First-principles data

r2SCAN+rVV10 gives the band of the bend of OH bonded to Si (mixed with the Si-O stretch of OH bonded to Si; 2 modes per cell) at the reacting site after the step O-H* + SiH3(NiPr2) → O-SiH3* + HNiPr2 on α-cristobalite SiO2(101) with 4.9 single silanols per nm² (1.6 nm² cell) (remark: the product may have lower forms) a share of the assigned vibration in the band of 64 %.